DFT results

fcc Cu(110) with a flat, clean surface, primitive surface cell by r²SCAN => percentage change in the first interlayer spacing on relaxation -10.4 %
D022 Al3Nb(112) with a flat, clean surface, primitive surface cell by r²SCAN => percentage change in the first interlayer spacing on relaxation 0.7 %
Si-terminated C54 TiSi2(010) with a flat, clean surface, cut with its top layer 0.72 Å above the next (Ti) layer, primitive surface cell, with a the shortest axis and c the longest by r²SCAN (remark: the bare face reconstructs in a wider cell) => percentage change in the first interlayer spacing on relaxation -17.3 %
clean Ru-terminated RuAl(210) surface (CsCl-type structure), smallest surface unit cell by r²SCAN => percentage change in the first interlayer spacing on relaxation -16.4 %